Simulation summary

Calculations on ZnMg3Ge2O8 (space group P-3m1, No. 164) (same cell size and shape as Mg3ZnSi2O8) with DSH yield a calculated smallest valence-to-conduction band gap at the same k-point of 7.394 eV.